Formula  Symmetry  Case  Theory  Remark  Result
amorphous mixed oxide of indium, gallium and zinc in the atomic proportions 1:1:2  -  O atom (bonded to 2 In and 1 Zn at 1.92 to 2.12 Å), defect-free, quenched sample 2  HSE06 on r²SCAN geometries  such values missed their lab check; a learned potential made the glass  quadrupole coupling C_Q of ¹⁷O 4.45 MHz
amorphous In-Zn mixed oxide with a molar In-to-Zn ratio of 1:3  -  O atom (bonded to 2 In and 2 Zn at 2.00 to 2.34 Å), defect-free, quenched sample 4  HSE06 on r²SCAN geometries  such values missed their lab check; a learned potential made the glass  quadrupole coupling C_Q of ¹⁷O -1.76 MHz
GaN  -  complex formed by a nitrogen monovacancy and hydrogen in an interstitial position, charge +1, spin 1/2, about Cs symmetry, nucleus: N with 4 Ga at 1.90 to 1.95 Å, 4.76 Å from the atom with the most spin  DD-PBE0 on HSE06 geometries  this charge is never the stable one  isotropic ¹⁴N hyperfine coupling a 8.76 MHz; axial ¹⁴N hyperfine coupling b (A∥ = a + 2b) 1.33 MHz; quadrupole coupling eQVzz/h of ¹⁴N 0.22 MHz; net spin on the atom (in its Voronoi cell) 0.026 electrons
*CHCC → *CH + *C2 on the Si-terminated (111) facet of CoSi$_{2}$  -  -  harmonic transition-state theory on optB88-vdW//rev-vdW-DF2  the same calculation in rev-vdW-DF2 missed its lab check on barriers  log10 of the forward rate constant in s⁻¹ (200 °C) 0.8; log10 of the forward rate constant in s⁻¹ (300 °C) 3.0; log10 of the forward rate constant in s⁻¹ (400 °C) 4.6; log10 of the backward rate constant in s⁻¹ (300 °C, per site at unit coverages) 9.7
amorphous SiO$_{2}$ surface with an OH density of 4.1 nm⁻²  -  reaction O-H* + HfCp2Me2 → O-Hf(C5H5)2Me* + CH4 (HfCp2Me2 = bis(cyclopentadienyl)dimethylhafnium) at a full inhibitor layer of butylphosphonic acid (bound by BuPO3H2 + OH* → PC4H10O3* + H2O; 3.4 per nm²), less one molecule per cell,, 1.45 nm² cell  ωB97M-V//r²SCAN+rVV10  not checked against measurements; a higher saddle may lie on the way; one patch of a glass that a learned potential made; the slab has a lower form  transition-state energy (relative to the separated reactants) 0.00 eV; activation barrier (from the adsorbed state) 0.92 eV; shift of the transition-state energy by the inhibitor (inhibited less uninhibited surface, each at its best site) 0.65 eV
β-Si$_{3}$N$_{4}$(0001) surface terminated with 6.0 NH$_{2}$ and 6.0 NH per nm²  -  band of the rock of NH2 bonded to Si (7 modes per cell) at the reacting site before the step N-H* + MoCl5 → N-MoCl4* + HCl, 1.5 nm² cell  DFT (PBEsol)  not checked against measurements  infrared intensity (per cell, field normal to the surface) 5.1 km/mol
monoclinic Ga$_{2}$O$_{3}$  -  osmium-for-gallium substitution, in its lowest form at each charge  DD-r²SCAN  the supercell may bias an open shell's anisotropy; not checked against measurements  slope of the formation energy with tensile biaxial strain in the (001) plane (charge +1, Fermi level at the valence band top) -64 meV/%; slope of the formation energy with tensile strain under uniaxial stress along [100] (charge +1, Fermi level at the valence band top) 7 meV/%
reaction MoCp(CO)2(NO)* + O* → Mo(cyclo[CCHCHCHCH])(CO)2(NO)* + OH* on Mo(110)  -  -  optB88-vdW//rev-vdW-DF2  the same calculation in rev-vdW-DF2 missed its lab check; a much lower path may exist; further bonds break past the saddle  activation barrier from the separately adsorbed reactants 2.60 eV
Si  -  complex formed by a substitutional nitrogen impurity and a substitutional zinc impurity, in its lowest form at each charge  hybrid DFT (HSE06)  it may have changed its form  change in formation energy at a hydrostatic volume change of +1.5% (charge 0) 190 meV; change in formation energy at +2% biaxial strain in the (001) plane in the most favourable orientation (charge 0) 197 meV
WO(C$_{2}$H$_{4}$)Cl$_{3}$* dissociation into WOCl$_{3}$* and C$_{2}$H$_{4}$* on W(110)  -  -  rev-vdW-DF2  this method missed its lab check; a bond is so stretched that an adsorbate may be little more than its pieces; the barrier may be far too high, as the path may not begin at the reactant's lowest pose; only an estimate, as no saddle converged  activation barrier from the adsorbed reactant 1.25 eV
bixbyite In$_{2}$O$_{3}$  Ia$\bar{3}$  chromium-for-indium substitution, charge +1, spin 1, on the In site with 6 O at a mean 2.19 Å, about C2 symmetry, nucleus: In with 6 O at 2.13 to 2.26 Å, 3.33 Å from the atom with the most spin, mean of 2 alike  r²SCAN on HSE06 geometries  -  net spin on the atom (in its Voronoi cell) 0.006 electrons
Pt in place of one Si atom 2.6 Å below the Si-terminated MnP-type RhSi(011) surface  -  axes b < a < c  r²SCAN+rVV10 on rescaled rev-vdW-DF2 geometries  the same calculation in rev-vdW-DF2 missed its lab check on pure metals  substitution energy (Pt taken from solid Pt, Si returned to solid Si) 3.03 eV; segregation energy (from the like site 4.2 Å deep, negative if this site is favored) -0.19 eV